VNbO4 [C2/m] / PBEsol (remark: without LO-TO splitting) / highest phonon wavenumber at q = 0 (without LO–TO splitting) 741 cm⁻¹
Sr2MgGa3Al4 [C222, #21], Ca-for-Sr substitution (Ca_Sr), 1 out of 6 / r²SCAN / lattice parameter along the a axis 6.199 Å / lattice parameter b 6.199 Å / length of lattice vector c 11.30 Å / average nearest-neighbor distance at the 16-coordinate dopant site 3.450 Å / relative change in volume per atom -0.933 %